Formula & Space group & Case & Method & Remark & Density of states within about 0.2 eV of the Fermi level [states/eV per atom] \\
\hline
Y2ScRh3 & P4/mmm & (101) surface, 9.4 Å film & MS1 & doubtful & 0.527 \\